Computed values

When hexagonal CdS(0001)A covered by Ta2Ni(110) is calculated with r²SCAN+rVV10 with HSE06 band edges (remark: this method failed a lab check: a barrier's change between two metals on one substrate), the electron barrier is -0.0331 eV and the hole barrier is 2.22 eV. When a Cr3Si/InAlAs2(110) stack is calculated with r²SCAN with HSE06 band edges (remark: this method failed a lab check: a barrier's change between two contacts on one III–V crystal; this method failed a lab check: a barrier's change between two nitrides or other such compounds on Si or Ge), the electron barrier is 0.190 eV and the hole barrier is 1.17 eV. When Ti3Nb on amorphous HfO2 is calculated with r²SCAN with HSE06 band edges (remark: a learned potential made the glass; doubtful), the hole barrier is 4.25 eV. We ran HSE06 + SOC on In0.375Al0.0625Ga0.5625P/GaAs0.9375P0.0625 on GaAs0.9375P0.0625(001) and found that its electron barrier from the first layer into the second is -0.251 eV, its hole barrier from the first layer into the second is -0.441 eV, its calculated first layer's gap is 2.08 eV and its calculated second layer's gap is 1.38 eV. We ran r²SCAN+rVV10 with HSE06 band edges on the ZnTe(110)/Mg3P2(110) heterojunction and found that its valence offset (film less substrate) is 0.815 eV and its conduction offset (film less substrate) is 0.618 eV. We ran r²SCAN+rVV10 on P4/mcc NbTe4(100) on P6/mmm TaB2(10-12), fit 4 and found that its work of separation is 1.92 J/m², its shortest distance across is 2.70 Å and its contact potential is 0.695 eV. We ran r²SCAN+rVV10 on the TiS2/WSe2 monolayer contact and found that its unrelaxed work of separation is 0.301 J/m², its spacing is 3.33 Å, its work function of the contact is 5.93 eV and its change of vacuum level on adding the sheet is -0.569 eV. We ran r2SCAN on YMgSn2 in I-42m and found that its shear modulus is 42 GPa and its Young's modulus is 103 GPa. We ran r²SCAN+rVV10 on trigonal SiO2(10-10) with a ZnO(10-10) overlayer and found that its shortest distance across is 1.67 Å. We ran r²SCAN+rVV10 on HgCdTe2(001) [zincblende (100)] with a LaRu2(111) overlayer (remark: this method failed a lab check: work of separation) and found that its work of separation is 1.88 J/m². We ran r2SCAN on an orthorhombic iron disilicide(201) slab (spin-unpolarized) and found that its surface energy is 2.34 J/m2. We ran r²SCAN+rVV10 with HSE06 band edges on the Pd(001)–ZnO(10−10) interface and found that its electron barrier is 0.654 eV. Experiment gives Pd on ZnO a Schottky barrier for electrons of 0.68 eV (300 K, vacuum cleaved, photoresponse). When hexagonal Si3N4(10-10) with an Ag(111) overlayer, lattice match 3 is calculated with r²SCAN+rVV10 (remark: this method failed a lab check: work of separation), the work of separation is 1.63 J/m². We ran r²SCAN+rVV10 with HSE06 band edges on Bi2O3(010) covered by TaN(10-10) [P-6m2] (remark: this method failed a lab check: a barrier's change between two metals on one substrate) and found that its electron barrier is -0.145 eV and its hole barrier is 3.21 eV. When the Al(001)–Li-terminated LiAlO2(101) interface is calculated with r²SCAN+rVV10 with HSE06 band edges, the electron barrier is 2.68 eV. When CeO2(111) with a Pd2Si(0001) overlayer is calculated with r²SCAN+rVV10 (remark: this method failed a lab check: work of separation), the work of separation is 1.69 J/m². We ran r²SCAN+rVV10 on CaGeN2(110) with a Sb(0001) overlayer (remark: this method failed a lab check: work of separation) and found that its work of separation is 0.611 J/m². When CaBr2(010) with a BaNbO3(110) overlayer is calculated with r²SCAN+rVV10 (remark: this method failed a lab check: work of separation), the work of separation is 0.727 J/m². We ran r²SCAN+rVV10 with HSE06 band edges on the CuInS2(103)/Ca3V2O8(201) heterojunction and found that its valence offset (film less substrate) is 3.00 eV and its conduction offset (film less substrate) is -0.818 eV. We ran r²SCAN+rVV10 on Co2AlSi2(0001) with a CoSi2(111) overlayer and found that its work of separation is 3.75 J/m², its shortest distance across is 2.25 Å and its contact potential is 0.0122 eV. When PbI2(0001) [4H polytype] with a hexagonal YSi2(11-20) overlayer is calculated with r²SCAN+rVV10, the shortest distance across is 3.39 Å and the interface dipole is 0.0679 eV. When Pd(111) with a CuAl(001) overlayer, lattice match 4 is calculated with r²SCAN+rVV10, the work of separation is 4.01 J/m², the shortest distance across is 2.32 Å and the contact potential is -1.28 eV. We ran r²SCAN+rVV10 on orthorhombic perovskite BaTiO3(010) with a Mo3Ga(110) overlayer and found that its shortest distance across is 1.90 Å and its interface dipole is 0.0994 eV. When orthorhombic CsPbBr3(010) with a NaMgAs(101) overlayer is calculated with r²SCAN+rVV10, the work of separation is 0.681 J/m², the shortest distance across is 2.62 Å and the interface dipole is -1.62 eV.